First-principles data

According to transition-state theory with Eckart tunneling on CCSD(T)//ωB97X-D3(BJ), the gas-phase conversion of SiHI(CH₃)₂ to SiHI₂CH₃ via protonolysis by HI with release of CH₄ (remark: the same calculation in ωB97M-V missed its lab check on rates; its basis overbinds saddles with such heavy atoms, so the barrier is probably too low) has a log10 of the rate constant in cm³ molecule⁻¹ s⁻¹ (100 °C, high-pressure limit) of -36.7, a log10 of the rate constant in cm³ molecule⁻¹ s⁻¹ (200 °C, high-pressure limit) of -31.8, a log10 of the rate constant in cm³ molecule⁻¹ s⁻¹ (300 °C, high-pressure limit) of -28.6 and a log10 of the rate constant in cm³ molecule⁻¹ s⁻¹ (400 °C, high-pressure limit) of -26.3.

According to transition-state theory with Eckart tunneling on ωB97M-V//ωB97X-D3(BJ), the silylation Pt(acac)2 + SiHCl₃ → Pt(SiCl₃)(acac) + acacH in the gas phase (Hacac: acetylacetone (enol), acac: acetylacetonate) (remark: not checked against measurements) has a log10 of the rate constant in cm³ molecule⁻¹ s⁻¹ (100 °C, high-pressure limit) of -29.7, a log10 of the rate constant in cm³ molecule⁻¹ s⁻¹ (200 °C, high-pressure limit) of -26.5, a log10 of the rate constant in cm³ molecule⁻¹ s⁻¹ (300 °C, high-pressure limit) of -24.5 and a log10 of the rate constant in cm³ molecule⁻¹ s⁻¹ (400 °C, high-pressure limit) of -23.0.